Simulation summary

low-density amorphous InGaZnO4 (4.75 g/cm³), Zn atom (bonded to 3 O; 3.98 Å from the defect) at an O vacancy (charge +2; the missing O was bonded to 1 In, 1 Ga and 1 Zn; nearest metals In at 2.3 Å, Zn at 2.4 Å, Ga at 2.7 Å, Zn at 2.9 Å and Zn at 3.5 Å)
functional: HSE06 on r2SCAN geometries
remark: such values missed their lab check; a learned potential made the glass; includes a lasting rearrangement of the glass
nuclear quadrupole coupling constant C_Q of ⁶⁷Zn: 57.3 MHz

amorphous In-Zn oxide (In:Zn = 1:5), Zn atom (bonded to 5 O; to 4 O without the defect; 2.57 Å from the defect) at interstitial H (charge +1; as a hydroxyl; nearest metals Zn at 2.4 Å, Zn at 2.5 Å, Zn at 2.6 Å, Zn at 2.6 Å and Zn at 2.7 Å)
functional: DFT (r2SCAN)
remark: such values missed their lab check; a learned potential made the glass; includes a lasting rearrangement of the glass
nuclear quadrupole coupling constant C_Q of ⁶⁷Zn: -12.6 MHz
electric field gradient asymmetry parameter: 0.44

amorphous In-Ga-Zn oxide (In:Ga:Zn = 2:1:1), Zn atom (bonded to 4 O; 3.47 Å from the defect) at an O vacancy holding one H (charge +1; as H on metal; the missing O was bonded to 3 In and 1 Zn; nearest metals In at 1.9 Å, In at 2.2 Å, In at 2.3 Å, Ga at 3.5 Å and Zn at 3.5 Å)
functional: HSE06 on r2SCAN geometries
remark: such values missed their lab check; a learned potential made the glass; includes a lasting rearrangement of the glass
nuclear quadrupole coupling constant C_Q of ⁶⁷Zn: 26.6 MHz

amorphous In-Zn oxide (In:Zn = 1:3), Zn atom (bonded to 5 O; to 3 O without the defect; 3.49 Å from the defect) at interstitial H (charge -1; as H on metal; nearest metals Zn at 1.7 Å, Zn at 1.7 Å, In at 2.6 Å, Zn at 2.8 Å and Zn at 3.0 Å)
functional: HSE06 on r2SCAN geometries
remark: such values missed their lab check; a learned potential made the glass; usually not the lowest form at this charge; includes a lasting rearrangement of the glass
nuclear quadrupole coupling constant C_Q of ⁶⁷Zn: 15.3 MHz

amorphous oxide of Ga and Zn in the atomic ratio 1:1, Zn atom (with a share of the trapped electrons; neighbours O at 1.92 and 1.93 Å; nearest metal Zn at 2.44 Å; 4.16 Å from the defect) at interstitial H (charge -1; as a hydroxyl; nearest metals Ga at 2.4 Å, Zn at 2.4 Å, Zn at 2.7 Å, Zn at 3.1 Å and Zn at 3.2 Å)
functional: HSE06 on r2SCAN geometries
remark: such values missed their lab check; a learned potential made the glass; metals trap two of the electrons, and in HSE06 such forms are almost never as stable as charge +1; includes a lasting rearrangement of the glass
nuclear quadrupole coupling constant C_Q of ⁶⁷Zn: 40.9 MHz
electric field gradient asymmetry parameter: 0.10

a-In–Ga–Zn–O with cation ratio In:Ga:Zn = 1:1:4, Zn atom (bonded to 4 O and 1 H; to 4 O without the defect; 1.79 Å from the defect) at an O vacancy holding two H (charge +2; as one H on metal and a hydroxyl; the missing O was bonded to 4 Zn; nearest metals Zn at 2.0 Å, Zn at 2.3 Å, Zn at 2.3 Å, Zn at 2.3 Å and Zn at 3.5 Å)
functional: DFT (r2SCAN)
remark: such values missed their lab check; a learned potential made the glass
nuclear quadrupole coupling constant C_Q of ⁶⁷Zn: 14.4 MHz
electric field gradient asymmetry parameter: 0.11

a-In–Ga–Zn–O with cation ratio In:Ga:Zn = 1:3:6, Zn atom (bonded to 3 O; to 4 O without the defect; 2.29 Å from the defect) at an O vacancy holding two H (charge +2; as one H on metal and a hydroxyl; the missing O was bonded to 1 Ga and 3 Zn; nearest metals Ga at 1.8 Å, Zn at 2.1 Å, Zn at 2.3 Å, Zn at 2.8 Å and Zn at 3.3 Å)
functional: HSE06 on r2SCAN geometries
remark: such values missed their lab check; a learned potential made the glass; the structure isn't a minimum in HSE06
nuclear quadrupole coupling constant C_Q of ⁶⁷Zn: 54.0 MHz

a-In–Ga–Zn–O with cation ratio In:Ga:Zn = 1:2:1, Zn atom (bonded to 4 O at 1.89 to 2.09 Å), quenched, defect-free, sample ID 3
functional: r2SCAN with semicore states
remark: such values missed their lab check; a learned potential made the glass
nuclear quadrupole coupling constant C_Q of ⁶⁷Zn: -20.5 MHz